Simulation summary

With r2SCAN+SOC, we obtain for Hf5Se4 (I4/m) a formation energy of -1.06 eV per atom.
Calculations on Y4SeTe5 (C2/m) ((010)-plane biaxial strain: +2.4%, cell clamped out of plane) with HSE yield a calculated smallest direct gap of 0.546 eV, an energy relative to the unstrained cell of 9.017 meV/atom and a mean in-plane stress, positive in tension of 1.674 GPa.
Calculations on Ti2CoPtSi2 (R3m) with OFR2 yield a density of states within about 0.2 eV of the Fermi level of 0.609 states/eV per atom.
With WC, we obtain for Ni5AuIn2 (I4/mmm) a magnetic moment of 0.05 μB per atom.